First-principles data

Compound	Space group	System	Method	Remark	Total spin moment m$_s$ of the cell [μ_B]	Maximum local spin moment [μ_B]
In$_2$YN$_3$	P$\bar{3}$m1	neutral vacancy on the Y sublattice (V$_{\mathrm{Y}}$), 24-atom simulation cell	PBE	doubtful: the moment doesn't fit the electron count, so bands are partly filled on this k-mesh	2.852	0.113
zincblende GaP	-	neutral vacancy on the P sublattice (V$_{\mathrm{P}}$), 32-atom simulation cell	PBE+D3(BJ)	doubtful	0.330	0.025
GaAlO3	R3	Ge substituting for Ga (6-fold site), 1 in 8	PBE	-	0.925	0.307
Fe$_2$Se$_3$O$_9$	P6$_3$/m	neutral vacancy on the Fe sublattice (V$_{\mathrm{Fe}}$), 28-atom simulation cell	PBE+U	not the ground state	12	4.170